Computed values

According to r2SCAN+rVV10, a (10-12) slab of CdTe (cadmium telluride) (P6_422) (outermost layer CdTe, subsurface CdTe and CdTe) has a surface formation energy of 0.34 J/m².
At the DFT (r2SCAN) level, a (100) slab of La2HfSe5 (Pnma) (outermost layer HfSe, subsurface 2 Se) shows a surface formation energy of 0.75 J/m².
According to r2SCAN+U, a (001) slab of SrTi4O8 (P-1) (outermost layer half a layer of Sr, subsurface 3 O) (remark: The ionisation energy lies outside the usual range, so it may be wrong) has a surface formation energy of 0.70 J/m².
At the DFT (r2SCAN) level, the (10-11) surface of Sr3Cu2Zn2As4 (P-3m1) (ending in Sr (out of SrAs) over Cu, As (out of SrAs) and As) shows a surface formation energy of 0.91 J/m².